Calculated properties

the gas-phase dissociative electron attachment e⁻ + GeH3(OtBu) → GeH3 + OtBu⁻
functional: PBE0-D3(BJ)//ωB97X-D3(BJ)
remark: not checked against measurements
reaction threshold energy from thermochemistry at 0 K: 1.88 eV

e + Sc(NH2)3 → NH2 + Sc(NH2)2+ + 2e (dissociative ionization, gas phase)
functional: PBE0-D3(BJ)//ωB97X-D3(BJ)
remark: not checked against measurements
reaction threshold energy from thermochemistry at 0 K: 9.96 eV

e + Hf(NCO)4 → NCO + Hf(NCO)3+ + 2e (dissociative ionization, gas phase)
functional: PBE0-D3(BJ)//ωB97X-D3(BJ)
remark: not checked against measurements
reaction threshold energy from thermochemistry at 0 K: 12.65 eV

gas-phase dissociative ionization e⁻ + Ir(C5Me5) → Ir + C5Me5⁺ + 2 e⁻
functional: ωB97M-V//ωB97X-D3(BJ)
remark: not checked against measurements; includes a large, rough spin-orbit shift; a ground state's spin is unsure
reaction threshold energy from thermochemistry at 0 K: 9.81 eV